First-principles data

- tetragonal barium zirconate (space group I4/mcm, no. 140): r2SCAN meta-GGA average Bader volume per Ba atom 22.6 Å³, average Bader volume per Zr atom 9.9 Å³, average Bader volume per O atom 14.0 Å³
- trigonal NiAg₂Rb₃Cl₉ (space group P3̄m1, no. 164): r2SCAN+U+rVV10 magnetic moment per atom 0.00 Bohr magnetons per atom
- monoclinic RbCsGeOSeS (space group C2/m, no. 12): r2SCAN+rVV10 average Bader volume per Cs atom 38.9 Å³, average Bader volume per Rb atom 30.8 Å³, average Bader volume per Ge atom 12.1 Å³, average Bader volume per O atom 19.1 Å³, average Bader volume per Se atom 45.1 Å³, average Bader volume per S atom 37.2 Å³
- orthorhombic Fe₂ScGe₂ (space group Pbcm, no. 57): r2SCAN meta-GGA electron effective mass m* 2.00 m_0
- rhombohedral In₂Au₉Sr (space group R3̄m, no. 166): r2SCAN meta-GGA Im ε_inter at ħω = 0.5 eV 102, Im ε_inter at ħω = 0.75 eV 59, Im ε_inter at ħω = 1 eV 34, Im ε_inter at ħω = 1.25 eV 29, Im ε_inter at ħω = 1.5 eV 18, Im ε_inter at ħω = 2 eV 11
- orthorhombic RuCo₂Mo (space group Pmm2, no. 25), ruthenium-99 Mössbauer spectra: r2SCAN meta-GGA isomer shift at Ru nuclei with respect to a metallic Ru absorber 0.01 mm/s, Mössbauer quadrupole coupling of ruthenium 0.07 mm/s, zz component of the Ru electric-field-gradient tensor in its principal axis system 0.94 ×10²¹ V/m², EFG asymmetry (Ru) 0.99
- tetragonal RuLa₂PN (space group P4/nmm, no. 129): r2SCAN meta-GGA 5d-projected electron count per La site in the occupied bands 1.9, band center ε_5d − EF of occupied La states -2.28 eV, 4f-projected electron count per La site in the occupied bands 0.2, band center ε_4f − EF of occupied La states -2.21 eV, 4d-projected electron count per Ru site in the occupied bands 7.4, band center ε_4d − EF of occupied Ru states -2.92 eV
- hexagonal Pt₂NdB (space group P6₂22, no. 180): r2SCAN meta-GGA distance between the nearest platinum and boron atoms 2.11 Å, distance between the nearest neodymium and boron atoms 3.03 Å
- cubic CuCaBa₃ (space group Pm3̄m, no. 221): r2SCAN meta-GGA ΔHf 0.06 eV/atom
- BaY2F8 (space group I-42m): HSE06 hybrid DFT theoretical lowest direct bandgap 9.24 eV, bandgap calculated with spin–orbit coupling (SOC) 9.15 eV
- rhombohedral Sn₄Cu₂Pt (space group R3̄m, no. 166): r2SCAN meta-GGA 450 nm reflectance 69 %, 550 nm reflectance 66 %, 633 nm reflectance 66 %, 650 nm reflectance 67 %
- tetragonal Cr₂Ba₂TlF₁₁ (space group I4/mmm, no. 139): r2SCAN+U Curie-Weiss temperature θCW -49 K